Simulation summary

Compound	Case	Functional	Remark	Depth of the bulk conduction band minimum below the vacuum level of the positive polar face [eV]	χ (bulk CBM, P⁻ surface) [eV]
free-standing (101) slab of polar orthorhombic (Pca21) HfO2 with 8 cation layers	polarized along c, with F⁻ adsorbates on the positive surface and fluorine substituted for oxygen on the negative, each at a coverage of 2 per 36 Å²	HSE06 on r2SCAN+rVV10 geometries	not checked against measurements; it may have no barrier to the lower form; only metastable; the k-mesh can miss a band edge	2.59	2.04